We ran HSE06 on molybdenum at an interstitial site in Al1 As4 In3 [P-43m, #215] (alloy with ordered site occupancies) (remark: a lower state may be missing; spin-orbit coupling matters here, and is left out; less sure for a partly filled d or f shell; a charge may not be stable; this method missed its lab check) and found that its transition level above valence band (+3/+2) is 0.14 eV and its transition level below conduction band (+3/+2) is 0.90 eV.
We ran DD-RSH-CAM on molybdenum at the carbon position in 3C-silicon carbide (remark: less sure for a partly filled d or f shell) and found that its transition level above valence band (+2/+1) is 1.33 eV, its transition level below conduction band (+2/+1) is 1.11 eV, its transition level above valence band (+1/0) is 1.93 eV and its transition level below conduction band (+1/0) is 0.51 eV.
When hafnium at the aluminum position in Al7 N8 Sc1 [Cm, #8] (ordered compound, not a random alloy, Wyckoff site 2a, 4 × N at d_avg = 1.91 Å) is calculated with HSE06 (remark: spin-orbit coupling matters here, and is left out; less sure for a partly filled d or f shell; a lower state may be missing; the host's gap may be too narrow; this method missed its lab check), the transition level above valence band (+1/0) is 4.71 eV, the transition level below conduction band (+1/0) is 0.67 eV, the transition level above valence band (0/-1) is 4.98 eV and the transition level below conduction band (0/-1) is 0.40 eV.
We ran HSE06 on antimony at the tungsten position in WO3 (tungsten trioxide) [P2_1/c, #14] (remark: the host's gap is unsure; not checked against measurements) and found that its transition level above valence band (-1/-2) is 2.79 eV and its transition level below conduction band (-1/-2) is 0.32 eV.